Nb0.7Zr0.3O2.35/4H-SiC interface | r2SCAN with hybrid band edges (remark: a learned potential made the glass; this method failed a lab check: barrier for electrons) | electron barrier -0.0810 eV
hexagonal MgB2 (0001) on monoclinic Bi2In4S9 (001) | r2SCAN+rVV10 with HSE06 band edges (remark: this method failed a lab check: a barrier's change between two metals on one substrate) | electron barrier 0.0785 eV | hole barrier 2.23 eV